compound & space group & system & functional & remark & result \\
\hline
CoGe & Pnma & (100) surface, 5.4 Å film & hybrid DFT (HSE06) & doubtful: the cells may be in different spin or electronic states, so their differences needn't come from the stated change & density of states within about 0.2 eV of the Fermi level 0.268 states/eV per atom \\
Pd8Sn & I4/mmm & (110) surface, 11.7 Å film & DFT-LDA & - & density of states within about 0.2 eV of the Fermi level 1.148 states/eV per atom \\
FeZn & P4/mmm & (110) surface, 5.4 Å film & DFT (PBEsol) & - & density of states within about 0.2 eV of the Fermi level 0.701 states/eV per atom; spin polarisation near the Fermi level -61.32 %; largest spin moment on one atom 2.437 μB \\
Zr2TiSe6 & P-31m & - & DFT-LDA & - & density of states within about 0.2 eV of the Fermi level 0.144 states/eV per atom \\
orthorhombic HfTaW2Si2 (110) surface & Fmm2, No. 42 & 4.4-Å-thick slab & DFT (PBEsol) & - & density of states within about 0.2 eV of the Fermi level 0.742 states/eV per atom \\
rhombohedral CaTaN2 (10-10) surface & R-3m, No. 166 & 5.4-Å-thick slab & DFT (PBEsol) & - & density of states within about 0.2 eV of the Fermi level 0.378 states/eV per atom \\
tetragonal CaSc4Ni5 & P4/mmm, No. 123 & - & DFT-LDA & - & density of states within about 0.2 eV of the Fermi level 0.622 states/eV per atom \\
cubic MgRuCoGe (110) surface & F-43m, No. 216 & 6.3-Å-thick slab & hybrid DFT (HSE06) & doubtful: the cells may be in different spin or electronic states, so their differences needn't come from the stated change & density of states within about 0.2 eV of the Fermi level 0.403 states/eV per atom \\